## Sn3SiO8 (Cmmm), neutral O interstitial (O_i), 24-atom simulation cell, with respect to the elemental phases
MS2 results
remark: doubtful: it includes the strain energy of another functional's geometry
defect formation enthalpy ΔHf: 1.83 eV